Computed values

Formula  System  Method  Mean net Bader charge of Be [e]  Mean net Bader charge of Zr [e]  Mean net Bader charge of O [e]
t-ZrO2:Be (P42/nmc) with 3.12% Be on the cation sublattice and 1.56% charge-compensating V_O on the O sublattice  clamped to the polar phase's (001) plane at -2% biaxial strain, in its own lowest orientation, one quasi-random Zr31BeO63 cell  r2SCAN+rVV10  1.76  2.69  -1.35